{"formula": "CoGaO3", "sg": "#12", "xc": "r2SCAN", "shear modulus [GPa]": 89, "Young's modulus E [GPa]": 232}